DFT results

| Formula | Space group | System | Method | Remark | Result |
|---|---|---|---|---|---|
| (10-10)-oriented PdBaO₃ surface | P6₃mc, No. 186 | film thickness 14.7 Å | r2SCAN | - | calculated direct gap E_g,dir 2.001 eV |
| Bi2O2Se | I4/mmm | Ru substituting for Bi, 1 in 18 | TM | doubtful: the run may have ended in a false, metastable or unconverged electronic or spin state | net spin magnetization integrated over the cell 1 Bohr magnetons; highest spin moment of any atom 0.860 Bohr magnetons |
| Al₂Ta₃W₃ | Pmm2, No. 25 | - | PET-OMAD-S (machine-learned potential) | - | bulk modulus K 206 GPa |
| Pt₃CaP | I4mm, No. 107 | neutral Ca self-interstitial, 25-atom supercell | r2SCAN | - | largest host-atom relaxation distance 1.339 Å |
| SnGe5S6 | - | sheet | PBE0@PBE | doubtful | ionization energy 5.33 eV |
| W4ZrTiMo2S16 | Amm2 | - | rev-vdW-DF2 | - | calculated E_g 0.00 eV |
| Y₆Sb₂AsTe₃ | P-1, No. 2 | - | r2SCAN | - | average DOS within approximately ±0.4 eV of the Fermi level 0.355 states/eV per atom |
| Ga₃In₄Te₆Se | P-1, No. 2 | - | HSE06 | doubtful: it includes the strain energy of another functional's geometry | ΔH_f -0.31 eV atom⁻¹ |
| Hf₃S₅Te | P31m, No. 157 | neutral F interstitial, 27-atom simulation cell, with respect to the elemental phases | r2SCAN+D3(BJ)-ATM | - | formation energy -1.83 eV |
| Al₃Co₂Fe | P4/mmm, No. 123 | - | v2-sregTM | - | calculated E_g 0.00 eV |
| AuPdZr₂ | P4/mmm, No. 123 | neutral vacancy on the Au sublattice, 32-atom supercell | MVS | - | average DOS within approximately ±0.4 eV of the Fermi level 1.017 states/eV per atom |
| Al₅As₃Se₃ | Pm, No. 6 | neutral vacancy on the As sublattice (site 2 of 2), 33-atom supercell | PBEsol | - | net spin magnetization integrated over the cell 1 Bohr magnetons; highest spin moment of any atom 0.065 Bohr magnetons |